Simulation summary

* adsorbed cobalt cluster of 6 atoms on clean monoclinic ZrO2(-111), most stable configuration found, no reaction with the surface: r²SCAN+rVV10 (remark: this method missed its lab check; the reference is hcp Co, though this method puts fcc lower) ΔE per atom relative to bulk metal 1.59 eV